formula & symmetry & system & theory & remark & result \\
\hline
adsorbed H$_2$S on alpha-quartz SiO$_2$(0001), 9.7 geminal SiOH/nm² & - & associative (non-dissociative) adsorption at 0.70 nm⁻² & HSE06-D3//r2SCAN+rVV10 & the same calculation in r2SCAN+rVV10 missed its lab check & E$_{ad}$ (negative values indicate attraction to the surface) -0.26 eV \\
TiF$_4$···HCOOH precursor complex on the gas-phase protolysis pathway to Ti(HCOO)F$_3$ + HF & - & multiplicity: singlet & ωB97X-D3(BJ) & - & separation of the hydrogen and fluorine atoms between which the reaction forms a bond 1.71 Å; Mayer bond order of the H–F bond formed in the reaction 0.07 \\
(111) surface of TiN with a full oxygen overlayer where the next nitrogen layer would lie and hydrogen on every third oxygen atom & - & C atom (in C6H19N2Si, which has no bond to the surface; bonded to 3 H and N; C-N 1.49 Å; one of 3 alike) of reacted SiMe2(NMe2)2 (turned into C6H19N2Si (with H from the slab, with no bond to the surface)), θ = 1.08 nm⁻² & r2SCAN ΔSCF on r2SCAN+rVV10 geometries & its lab check passed, but had no case like this; an idealized termination; other products may be lower; the hole is probably overscreened in this small cell; a charge-transfer final state, so the main line may lie higher & C 1s BE (vs. E$_F$, one-point calibration to experiment) 287.59 eV \\
CH$_2$C(C)O/Rh(211) adsorption system & - & - & optB88-vdW//rev-vdW-DF2 & the same calculation in rev-vdW-DF2 missed its lab check & energy of formation from CH$_4$(g), H$_2$O(g) and H$_2$(g) 2.83 eV \\
a free-standing (101) film of 3 cation layers cut from monoclinic (P21/c) Hf0.5Zr0.5O2 & - & Hf and Zr in alternate planes, bare & r2SCAN+rVV10 & not checked against measurements; the film left that phase as it relaxed, and what it became depends on the search & average cation Bader charge in cation layer 1 (counted from the surface with the higher vacuum level) 2.56 e; average cation Bader charge in cation layer 2 (counted from the surface with the higher vacuum level) 2.59 e; average cation Bader charge in cation layer 3 (counted from the surface with the higher vacuum level) 2.57 e \\
interstitial Cu at the Σ5 (310)[001] symmetric tilt grain boundary in diamond-cubic Si & - & charge state q = +1, one solute per 0.94 nm² of boundary & HSE06 & not checked against measurements; no finite-size charge correction & minimum segregation energy over all sites, relative to an interstitial site in bulk Si (negative if bound) -0.38 eV \\
an O vacancy near the interface of SiO2 on Si0.75Ge0.25(001) strained to Si & - & 4.5 Å into the amorphous SiO2 from interface 2, at a site bonded to 2 Si & TASK & one site in one model; shallow levels aren't counted & stable charge state q for E$_F$ anywhere in the Si$_{0.75}$Ge$_{0.25}$ band gap 0.00 e \\
elementary step CH$_3$C(CH)O* + O* → CH$_3$C(C)O* + OH* on Mo(110) & - & - & r2SCAN+rVV10//rev-vdW-DF2 & not checked against measurements & energy of reaction with all species adsorbed separately 0.80 eV \\
Ru(0001)-(2×2) with 0.25 ML of O in hcp sites & - & surface Ru atom (bonded to 9 Ru, and to C and Al of the adsorbate; 1.1 Å below the adsorbate-free surface's top heavy atom) beside intact adsorbed AlMe3, θ = 0.99 nm⁻² & RPBE ΔSCF on r2SCAN+rVV10 geometries & its lab check passed, but had no case like this; partly dissociated, with a bond stretched by over 18%; at best metastable, as a reacted form is lower & Ru 3d5/2 BE (vs. E$_F$, one-point calibration to experiment) 279.65 eV; Ru 3d5/2 core-level shift with respect to the substrate line -0.34 eV \\
bare Co(0001) & - & Si atom (in Cl2Si; bonded to 2 Cl, and to 3 Co of the surface) of reacted Si2Cl6 (split into Cl3Si2 (on Co) and 3 × Cl (on Co)), coverage 1.19 per nm² & r2SCAN on r2SCAN+rVV10 geometries & other products may be lower & ground-state Bader charge of Si 1.44 e; QTAIM charge of Si in the presence of the core hole, including the hole's charge 0.63 e; change in adsorbate Bader electron population from the ground state to the core-hole state (overestimates electron transfer) 1.27 \\
formation of C5H5* and SiI* from cyclo[CH(SiI)CHCHCHCH]* on IrSi(011) with Si termination (lattice constants b < a < c) & - & - & r2SCAN+rVV10//rev-vdW-DF2 & the same calculation in rev-vdW-DF2 missed its lab check; no saddle, as the path falls straight to the products; further bonds break past the saddle; the top lies below the separated reactants or products & barrier along the proposed path, relative to the adsorbed reactant 0.53 eV \\
barium-doped ZrO$_2$ in the polar Pca2_1 phase, Ba on 3.12% of cation sites with compensating V_O on 1.56% of O sites & - & zero external stress, one special quasi-random Zr$_{31}$BaO$_{63}$ cell, domain-wall-free switching with interchange of the spacer and polar layers & HSE06 on r2SCAN+rVV10 geometries & - & computed band gap (at the transition state) 5.35 eV \\
Si0.5Ge0.5(100), with OH on each dimer's Si and H on its Ge, on alternate sides of the row, after replacing 0.8 OH per nm² by F & - & removal of one surface atom as SiF(g), surface area of 1.23 nm² per cell & r2SCAN+rVV10 & not checked against measurements; an upper bound; one random arrangement of the alloy & E$_{rem}$, lowest value among the sites found, any ligands sourced from the surface 6.05 eV \\
gaseous CHCl⁺ & - & doublet, cation of: chloromethylene & ωB97X-D3(BJ) & - & harmonic wavenumber of normal mode 1 of 3 in order of increasing frequency 890 cm^-1; harmonic wavenumber of normal mode 2 of 3 in order of increasing frequency 1179 cm^-1; harmonic wavenumber of normal mode 3 of 3 in order of increasing frequency 3114 cm^-1 \\
ZrCu$_4$Ag & F$\bar{4}$3m & crystal structure from r2SCAN & LAK + Boltzmann transport with a constant mean free path & the same calculation in r2SCAN missed its lab check; the mean Hall coefficient's sign depends on the scattering that is assumed & ordinary Hall coefficient for ω$_{cτ}$ ≪ 1 at 295 K (R$_H$ < 0 for electrons) 0.842 ×10⁻¹⁰ m³/C \\
Si-C bond breaking in the Si(OH)$_3$-CH$_2$SiH$_3$ model cluster for SiC or SiCO (etch species: HF$_2$⁻, solvent: water) & - & no further explicit waters, etchant at 1 mol/L, associative path & LC-ωPBE-D3(BJ)/SMD//B3LYP-D4 & this method missed its lab check; the change with temperature is unreliable; B3LYP-D4 and ωB97M-V disagree, so the saddle may be misplaced; with so few waters the separated reactants lie too high, so the etchant seems too reactive & lg(k/s⁻¹) per bond from Eyring theory at 80 °C and c(etchant) = 1 mol/L -8.2 \\